Computed values

formula, symmetry, case, theory, remark, result
hexagonal Co6Ir, "P-6m2, hexagonal", -, DFT (r2SCAN), -, density of states within about 0.4 eV of the Fermi level 0.888 states/eV per atom; spin polarisation near the Fermi level -53.59 %; largest spin moment on one atom 1.986 μB
hexagonal GaFe6Ge, "P-6m2, hexagonal", "neutral Fe vacancy (V_Fe) (site 1 of 2), 24-atom cell", DFT (r2SCAN), -, density of states within about 0.4 eV of the Fermi level 0.586 states/eV per atom; spin polarisation near the Fermi level -34.91 %; net spin moment of the cell 41.37 μB; largest spin moment on one atom 2.586 μB
monoclinic Nb5Ti5Si6, "Cm, monoclinic", -, hybrid DFT (HSE06), -, density of states within about 0.4 eV of the Fermi level 0.551 states/eV per atom
monoclinic Rh2Au2Sr3Ge4, "C2/m, monoclinic", -, DFT (r2SCAN), -, density of states within about 0.4 eV of the Fermi level 0.438 states/eV per atom
Pd5Ag2, C2/c, -, DFT (r2SCAN), -, density of states within about 0.4 eV of the Fermi level 1.241 states/eV per atom
trigonal NiRu2Ba3O9, "P-3m1, trigonal", -, DFT-PBEsol, not the ground state; doubtful, density of states within about 0.4 eV of the Fermi level 0.479 states/eV per atom
monoclinic Mo3Hf2Ge4, "P21/c, monoclinic", -, DFT-PBEsol, -, density of states within about 0.4 eV of the Fermi level 0.622 states/eV per atom; shear modulus (Hill average) 82.22 GPa; Young's modulus (Hill average) 215.2 GPa; Poisson's ratio (Hill average) 0.309; longitudinal speed of sound in a polycrystal 5.268 km/s; transverse speed of sound in a polycrystal 2.772 km/s
trigonal In3NiPt2La3, "P31m, trigonal", "neutral interstitial In (In_i), 27-atom cell", optB86b-vdW, "doubtful: the average over energy may be far from the value at the Fermi level itself, and can even change the other way", density of states within about 0.4 eV of the Fermi level 0.585 states/eV per atom
rhombohedral NiCo3Ti2, "R-3m, rhombohedral", -, WC, "doubtful: the cells may be in different spin or electronic states, so their differences needn't come from the stated change", density of states within about 0.4 eV of the Fermi level 1.404 states/eV per atom
triclinic Ge3Sb2Se3Te3, "P1, triclinic", -, hybrid DFT (HSE06), "doubtful: the average over energy may be far from the value at the Fermi level itself, and can even change the other way", density of states within about 0.4 eV of the Fermi level 0.163 states/eV per atom
monoclinic BiY6Se5, "C2/m, monoclinic", "neutral B in an interstitial position (B_i), 36-atom cell", DFT (r2SCAN), -, density of states within about 0.4 eV of the Fermi level 0.408 states/eV per atom
triclinic MoTiW2Te8, "P1, triclinic", -, r²SCAN+rVV10, -, density of states within about 0.4 eV of the Fermi level 0.428 states/eV per atom
tetragonal Ru5Ti4Si, "P4/mmm, tetragonal", "neutral Ru vacancy (V_Ru) (site 1 of 3), 40-atom cell", DFT-PBEsol, -, density of states within about 0.4 eV of the Fermi level 0.345 states/eV per atom
monoclinic CoRu2Sc3, "C2/m, monoclinic", -, DFT (r2SCAN), -, density of states within about 0.4 eV of the Fermi level 0.722 states/eV per atom
Pt2Al3, P-3m1, "Zn substituting for Pt, 5.56% Zn", r²SCAN+SOC, -, density of states within about 0.4 eV of the Fermi level 0.160 states/eV per atom
tetragonal NiTeO, "P4/nmm, tetragonal", -, AM05+U, -, density of states within about 0.4 eV of the Fermi level 0.612 states/eV per atom
Sc4RhNi2, R-3m, -, DFT (r2SCAN), -, density of states within about 0.4 eV of the Fermi level 0.583 states/eV per atom
CuCN2, Cmcm, -, DFT (LDA), doubtful, density of states within about 0.4 eV of the Fermi level 0.358 states/eV per atom
FeIr3, Pm-3m, "Ge substituting for Fe, 1 in 8", BEEF-vdW, -, density of states within about 0.4 eV of the Fermi level 1.111 states/eV per atom; spin polarisation near the Fermi level 18.96 %; net spin moment of the cell 22.12 μB; largest spin moment on one atom 2.800 μB
Ba2N2F, C2/c, -, DFT (r2SCAN), -, density of states within about 0.4 eV of the Fermi level 0.347 states/eV per atom
tetragonal NiMgSi, "I4/mmm, tetragonal", "neutral Si antisite on the Mg site (Si_Mg), 30-atom cell", hybrid DFT (HSE06), -, density of states within about 0.4 eV of the Fermi level 0.299 states/eV per atom
rhombohedral Al4Co2Mn, "R-3m, rhombohedral", "neutral interstitial Al (Al_i), 42-atom cell", DFT (r2SCAN), -, density of states within about 0.4 eV of the Fermi level 0.342 states/eV per atom; net spin moment of the cell 0.000 μB; largest spin moment on one atom 3.198 μB
trigonal Al2Nb4CN, "P-3m1, trigonal", "Sb substitutional on Nb (Sb_Nb) (next to 3 C), 25% Sb", DFT (LDA), -, density of states within about 0.4 eV of the Fermi level 0.502 states/eV per atom
orthorhombic V3TaTi4Si8, "Pmm2, orthorhombic", -, OFR2, -, density of states within about 0.4 eV of the Fermi level 0.599 states/eV per atom
MnFeCo3PtNi2, P2/m, -, vdW-DF-cx, -, density of states within about 0.4 eV of the Fermi level 1.212 states/eV per atom; spin polarisation near the Fermi level -23.85 %; largest spin moment on one atom 3.224 μB
Pd8InAl2, P-1, "neutral Al vacancy, 33-atom cell", DFT (r2SCAN), "doubtful: the average over energy may be far from the value at the Fermi level itself, and can even change the other way", density of states within about 0.4 eV of the Fermi level 0.428 states/eV per atom
monoclinic Au5Ni3Co2Fe2, "Cm, monoclinic", -, hybrid DFT (HSE06), -, density of states within about 0.4 eV of the Fermi level 0.299 states/eV per atom; spin polarisation near the Fermi level -25.97 %; largest spin moment on one atom 3.389 μB
orthorhombic Cu3RuLa4, "Pmm2, orthorhombic", "Au substitutional on Cu (Au_Cu) (next to 7 La and 2 Ru), 1 in 12", r²SCAN+SOC, -, density of states within about 0.4 eV of the Fermi level 0.789 states/eV per atom
trigonal VWS2Se2, "P3m1, trigonal", "neutral S vacancy (Vac_S) (site 3 of 4), 36-atom cell", HSE06+D3(BJ), "doubtful: the run may have ended in a false, metastable or unconverged electronic or spin state", density of states within about 0.4 eV of the Fermi level 0.078 states/eV per atom; spin polarisation near the Fermi level -5.81 %; net spin moment of the cell 4.204 μB; largest spin moment on one atom 1.161 μB
Cu3Au-type Ni3Mn, -, "Sc substitutional on Ni (Sc_Ni), 1 in 24", DFT-PBEsol, -, density of states within about 0.4 eV of the Fermi level 1.046 states/eV per atom; spin polarisation near the Fermi level 17.36 %; largest spin moment on one atom 3.100 μB
orthorhombic In3Zn3Zr2, "Pmmm, orthorhombic", "Hf substitutional on Zr (Hf_Zr), 1 in 8", r²SCAN+SOC, -, density of states within about 0.4 eV of the Fermi level 0.269 states/eV per atom
tetragonal Sn6MgCa, "P4/mmm, tetragonal", "neutral Ca vacancy (V_Ca), 32-atom cell", hybrid DFT (HSE06), -, density of states within about 0.4 eV of the Fermi level 0.400 states/eV per atom